DFT results

Formula & Symmetry & System & Method & Remark & net spin magnetic moment per cell [μB] & Maximum local spin moment [μB] \\
\hline
pyrochlore NbKO$_3$ & - & substitutional Hf on the Nb site (Hf$_{\mathrm{Nb}}$), 1 in 8 & optB88-vdW & - & 0.996 & 0.062 \\
orthorhombic MnLaO$_3$ & - & substitutional Cd on the Mn site (Cd$_{\mathrm{Mn}}$), 1 in 8 & BEEF-vdW & - & 27 & 3.909 \\
AlScLu$_2$O$_6$ & R3, No. 146 & substitutional Pb on the Sc site (Pb$_{\mathrm{Sc}}$), 1 in 4 & BEEF-vdW & - & 0.996 & 0.239 \\
Ba2ZrTiO6 & Fm-3m & Nb substituting for Zr, 1 in 4 & N12 & doubtful & 0.331 & 0.112 \\
RhCoCa$_3$O$_6$ & R$\bar{3}$c, No. 167 & substitutional In on the Rh site (In$_{\mathrm{Rh}}$), 1 in 4 & HSE06 & - & 16 & 3.093 \\
CaSrNI & P$\bar{6}$m2, No. 187 & substitutional S on the I site (S$_{\mathrm{I}}$) (next to 6 Ca), 1 in 8 & r2SCAN & - & 1 & 0.355 \\
M-type GdTaO4 & C2/c & Lu substituting for Gd, 1 in 4 & SOGGA & - & 21 & 6.786 \\
Ga8P3As5 & R3m & neutral As vacancy (site 3 of 5), 48-atom cell & HISS & doubtful & 0.500 & 0.054 \\